Calculated properties

Formula; Case; Functional; Remark; Difference in mean electrostatic potential at the atomic sites (layer 5 minus layer 4, counted from the bottom) [mV]; Interlayer charge transfer (electrons moving from layer 4 up to layer 5) [×10¹² cm⁻²]; Difference in mean electrostatic potential at the atomic sites (layer 6 minus layer 5, counted from the bottom) [mV]; Interlayer charge transfer (electrons moving from layer 5 up to layer 6) [×10¹² cm⁻²]
6-layer stack of BN in Ab Bc Ca Bc Ca Ab stacking; stacking sequence read from the bottom up, capital letters denote anions; r²SCAN+rVV10; not checked against measurements; 118.5; -3.25; 94.0; -2.95
a 6-layer stack of WSe2 in AbA BcB CaC AbA BcB AbA stacking; sites lettered from the bottom, anions in capitals; r²SCAN+rVV10; not checked against measurements; -47.9; 1.47; 38.8; -1.36